Calculated properties

| Formula | Symmetry | Case | Theory | Remark | Result |
|---|---|---|---|---|---|
| adlayer of NO on Si-terminated PtSi(011) (axes b < a < c) | - | 1.58 nm² surface supercell | rev-vdW-DF2 | - | φ (coverage 0.6 nm⁻²) 5.31 eV; mean Bader charge per adsorbate at 0.6 per nm² -1.70 e; φ (coverage 2.5 nm⁻²) 5.87 eV; mean Bader charge per adsorbate at 2.5 per nm² -1.73 e; φ (coverage 3.8 nm⁻²) 6.18 eV; mean Bader charge per adsorbate at 3.8 per nm² -1.70 e |
| Co/Si-terminated CoSi2(110) with an adlayer of H atoms | - | 1.21 nm² surface supercell | rev-vdW-DF2 | the surface itself rearranges; at best metastable in rev-vdW-DF2 | φ (coverage 23.9 nm⁻²) 4.41 eV; mean Bader charge per adsorbate at 23.9 per nm² -0.42 e |
| ruthenium aluminide | Pm-3m | unsupported (111) film with a thickness of 0.78 nm, made, 9 atomic layers, symmetric Al termination | RPBE on rescaled r2SCAN geometries | this method missed its lab check on elements' work functions | work function Φ 4.40 eV |
| Cl/Cu(111) with 13.7 Cl atoms nm⁻² adsorbed on the originally clean surface | - | surface unit cell of 0.66 nm² | RPBE//r2SCAN+rVV10 | a rebuilt layer, which a real surface needn't reach; r2SCAN+rVV10 missed its lab check on level shifts | Φ 5.84 eV; work function shift with respect to the unmodified surface 1.18 eV |